Calculations on an orthorhombic (Pca2_1) Hf0.5Zr0.5O2(001) ferroelectric capacitor with W(110) electrodes at zero bias (8 cation planes thick, ordered alloy, bcc W strained to fit the film, abrupt single-domain model, polarization counted from cubic fluorite, with 1 O removed for each outermost cation at its top interface, polarized away from the top interface) with LDA on r2SCAN+rVV10 geometries (remark: not checked against measurements) yield a through-thickness electric field in the film (positive along P, negative against it) of 3.3 MV/cm.